Calculated properties

Q: What does r2SCAN+rVV10 give for the reaction [C2H4S2]H* + HfCl4 → [C2H4S2]HfCl3* + HCl at a full inhibitor layer of 1,2-ethanedithiol (bound by ethanedithiol + NH2* → C2H5S2* + NH3; 3.4 per nm²), less one molecule per cell, on a-Si3N4 slab terminated by NH2 (4.3 nm⁻²) and NH (4.3 nm⁻²) (slab cell with a surface area of 1.16 nm²) (remark: one patch of a glass that a learned potential made; the reference layer relaxed to a lower form; the slab has a lower form)?
A: The net Bader charge of the reacting S atom at the TS is -0.58 e, the net Bader charge of the reacting H atom at the TS is 0.34 e, the net Bader charge of the reacting Hf atom at the TS is 2.35 e and the net Bader charge of the reacting Cl atom at the TS is -0.46 e.

Task: estimate the r2SCAN+rVV10 result for the reaction [C6H5S]* + Ru(tmm)(CO)3 → [C6H5S]Ru(tmm)(CO)2* + CO (Ru(tmm)(CO)3 = tricarbonyl(trimethylenemethane)ruthenium) at a full inhibitor layer of benzenethiol (bound by PhSH → C6H5S* + ½ H2; 2.8 per nm²), less one molecule per cell, on bare TiN(100) slab (slab cell with a surface area of 1.78 nm²) (remark: an unconfirmed saddle).
Answer: net Bader charge of the reacting S atom at the TS -0.41 e, net Bader charge of the reacting Ru atom at the TS 0.85 e and net Bader charge of the reacting C atom at the TS 1.14 e

Task: estimate the r2SCAN+rVV10 result for the reaction [C4H9S]* + Ru(tmm)(CO)3 → [C4H9S]Ru(tmm)(CO)2* + CO (Ru(tmm)(CO)3 = tricarbonyl(trimethylenemethane)ruthenium) at a full inhibitor layer of diethyl sulfide (bound by Et2S → C4H9S* + ½ H2; 2.7 per nm²) on bare Cu(111) slab (slab cell with a surface area of 1.48 nm²) (remark: an unconfirmed saddle).
Answer: net Bader charge of the reacting S atom at the TS -0.03 e, net Bader charge of the reacting Ru atom at the TS 0.84 e and net Bader charge of the reacting C atom at the TS 1.08 e

Q: What does r2SCAN+rVV10 give for the reaction PhSH → SPh* + H* (by S-H scission; PhSH = benzenethiol) on bare Ru(0001) slab (slab cell with a surface area of 1.01 nm²) (remark: the saddle may be that of another motion)?
A: The net Bader charge of the reacting S atom at the TS is 0.04 e and the net Bader charge of the reacting H atom at the TS is 0.01 e.